Computed values

crystal & space group & case & theory & remark & largest spin moment on one atom [μB] \\
\hline
ZrSnPtS₆ & P3m1 & Sb on the S site (site 2 of 6), on 1 of 24 sublattice sites & DD-RSH-CAM & - & 0.359 \\
Rb₂CuCl₂Br₂ & P2₁/c & - & MS-PBEl & doubtful: the moment doesn't fit the electron count, so bands are partly filled on this k-mesh & 0.194 \\
(112̄0)-oriented BaMnPtO₆ surface & P312 & slab thickness = 10.2 Å & TASK & - & 2.982 \\
Sr₂LaNbN₄ & Pmn2₁ & neutral Nb vacancy, periodic cell with 32 atoms & mBEEF & doubtful: differences from other cells or methods may come from unequal k-meshes, smearings or other settings & 1.084 \\
CrCoP & Pnma & - & DFT-HSE06 & - & 3.046 \\
α-tellurium(IV) oxide & - & Re on the Te site, on 1 of 8 sublattice sites & DFT-PBEsol & doubtful: the result may have an error that comes from the set-up or the analysis & 1.493 \\
ilmenite-type sodium manganese trichloride & - & - & r2SCAN+rVV10 & - & 4.562 \\
(100)-oriented orthorhombic lanthanum vanadium trioxide surface & - & slab thickness = 8.2 Å & DFT-HSE06 & not the ground state & 1.606 \\